formula & space group & case & method & remark & result & expt. \\
\hline
Ag$_{2}$BeSiTe$_{4}$ & I$\bar{4}$2m, no. 121 & gap: HSE06, wavelength: 589, thickness: 500 & r2SCAN & - & computed Kane energy E$_{P}$ of the lowest direct interband transition 2.09 eV & - \\
Sc3RhZn2 & Cmmm & - & r2SCAN & - & E$_{f}$ -0.62 eV per atom & - \\
Ti$_{5}$Ir$_{3}$ & P4/mmm, no. 123 & - & r2SCAN & - & compression modulus 201 GPa & - \\
Mn5Ni8Sn3 & Pm-3m & - & r2SCAN & - & E$_{f}$ -0.23 eV per atom & - \\
Hg$_{3}$BeTe$_{4}$ & P$\bar{4}$3m, no. 215 & - & r2SCAN & - & E$_{f}$ -0.23 eV per atom & - \\
TcCuAl$_{2}$ & P4/mmm, no. 123 & - & r2SCAN & - & volume per atom 13.3 Å³/atom & - \\
Pr$_{10}$Sb$_{3}$Te$_{3}$ & P$\bar{6}$2m, no. 189 & - & r2SCAN+rVV10 & 4f moments left out & net spin moment 0.00 μB per atom & - \\
MgTe$_{2}$O$_{5}$ & Pbcn, no. 60 & - & PBE0 & - & computed smallest direct gap 4.11 eV; ρ$_{calc}$ 5.10 g/cm³; energy above the convex hull of competing phases 12 meV per atom & - \\
FeSi-type ZrSb (100) & - & - & r2SCAN+rVV10 & - & E$_{surf}$ 1.31 J/m^2 & - \\
LiMnCl$_{3}$ & C2/m, no. 12 & - & r2SCAN+U+rVV10 & - & compression modulus 29 GPa & - \\
NaCdBi & Pnma, no. 62 & - & r2SCAN+rVV10 & - & G-modulus 13 GPa; Young's modulus E 34 GPa & - \\
Mg(OH)F & Pnma, no. 62 & - & r2SCAN & - & ρ$_{calc}$ 2.79 g/cm³; energy above the convex hull of competing phases -5 meV per atom; cohesive energy per atom 4.56 eV per atom & Mg(OH)F (phase not stated): density = 2.743 g/cm³ (X-ray density, X-ray cell volume) \\
Cd6SnO8 & Fm-3m & temperature: 300, mass of: Sn, mass: 72.6 & Boltzmann equation in r2SCAN, with Sn's mass set to 72.6 & - & orientation-averaged phonon thermal conductivity at room temperature from the Boltzmann transport equation using r²SCAN and a modified mass for one element 4.29 W/m-K; largest principal value of the r2SCAN BTE lattice thermal conductivity tensor at room temperature with the mass of one element artificially altered 4.29 W/m-K; lattice thermal conductivity along the least conductive direction at room temperature (BTE, r2SCAN, one element's atomic mass modified) 4.29 W/m-K; ratio of κ$_{ph}$ along the most conductive direction to that along the least conductive at room temperature with one element assigned a different mass (Boltzmann transport, r²SCAN meta-GGA) 1.00; orientationally averaged lattice thermal conductivity κ$_{l}$ at room temperature with monoisotopic elements and mass substitution on one species (Peierls–Boltzmann equation, r2SCAN) 4.32 W/m-K; r²SCAN BTE mode-averaged phonon linewidth normalized by frequency at room temperature with mass substitution on one element 4.74 % & - \\
Sr2ScRuO6 (strontium scandium ruthenium oxide) & C2/m & - & r2SCAN & - & noncollinear (NCL) energy gain ΔE vs. the lowest collinear (CL) state 0.0 meV per magnetic atom; energy lowering due to spin noncollinearity with the structure frozen 0.0 meV per magnetic atom; energy gain of noncoplanar order over the lowest coplanar or collinear state 0.0 meV per magnetic atom; E(trial's own order) − E(lowest order found, collinear or not) 2.0 meV per magnetic atom; net magnetic moment per magnetic atom with unconstrained spin directions 0.00 μ_B; magnetisation with non-collinear order allowed 0.00 T & - \\
SnV4O12 & C2 & - & r2SCAN & - & computed energy band gap 3.05 eV & - \\
Sc$_{4}$MgIn$_{3}$ (110) & I4/mmm, no. 139 & - & r2SCAN & - & E$_{surf}$ 1.17 J/m^2 & - \\
Ag$_{3}$TeSe & R32, no. 155 & - & Boltzmann equation in r2SCAN & - & r2SCAN BTE mode-averaged phonon linewidth normalized by frequency at room temperature 12.02 % & - \\
KP & P2$_{1}$2$_{1}$2$_{1}$, no. 19 & - & HSE06 & - & net spin moment 0.00 μB per atom & - \\
Pb$_{2}$Sb$_{2}$Te$_{4}$S & P$\bar{3}$m1, no. 164 & temperature: 600, bands: hse06, doping: 19 & r2SCAN's bands fitted to HSE06's (without spin-orbit coupling) & - & HSE06 band gap of the band structure used (negative for band overlap) 0.41 eV & - \\
CaNi$_{4}$O$_{8}$ & R$\bar{3}$m, no. 166 & - & r2SCAN & - & net spin moment 0.00 μB per atom & - \\
ordered CuIn$_{0.5}$Ga$_{0.5}$S$_{2}$ & I$\bar{4}$2m, no. 121 & - & HSE06 & - & computed smallest direct gap 1.43 eV & - \\
Ba$_{2}$Pd$_{7}$ & R$\bar{3}$m, no. 166 & - & r2SCAN & - & volume per atom 20.1 Å³/atom & - \\
SrLaCuS$_{3}$ & Pnma, no. 62 & - & HSE06 & - & E$_{f}$ -1.92 eV per atom & - \\
Zn$_{2}$Ga$_{2}$O$_{5}$ & Cmcm, no. 63 & - & r2SCAN & - & net spin moment 0.00 μB per atom & - \\
YInSe$_{3}$ & Pnma, no. 62 & - & r2SCAN+rVV10 & - & volume per atom 23.9 Å³/atom & - \\
CeCoGe$_{2}$ & Cmcm, no. 63 & - & r2SCAN & - & compression modulus 88 GPa & - \\
Ag2S & Cmcm & - & DD-r2SCANH with spin-orbit coupling & - & computed energy band gap 1.75 eV & Ag2S (P21/c): band gap = 1.1 eV (approximate) \\
LaZnGe$_{2}$ (011) & P2$_{1}$/m, no. 11 & - & r2SCAN & - & E$_{vac}$ − E$_{F}$ 3.07 eV & - \\
Ag2AlBSe4 & I-4 & - & r2SCAN & - & G-modulus 18 GPa; Young's modulus E 49 GPa & - \\
BaRhIn$_{3}$Sn (001) & Pmma, no. 51 & - & r2SCAN & - & E$_{surf}$ 0.52 J/m^2 & - \\
Fe$_{5}$Al$_{6}$ (100) & Immm, no. 71 & - & r2SCAN & - & E$_{surf}$ 1.69 J/m^2 & - \\
Ba3As2P & P-62m & - & r2SCAN & - & compression modulus 37 GPa & - \\